DFT results

Calculations on monoclinic Ba1 F1 O2 (space group Cm, monoclinic) with r2SCAN meta-GGA yield an average Bader charge of Ba of 1.69 e, an average Bader charge of O of -0.43 e and an average Bader charge of F of -0.84 e. Calculations on rhombohedral Li2 O6 Os1 Ti1 (space group R3, rhombohedral) with HSE06 hybrid DFT yield a maximum magnitude of the atomic-sphere moment μ(Os) of 0.84 μ_B and a maximum magnitude of the atomic-sphere moment μ(O) of 0.10 μ_B.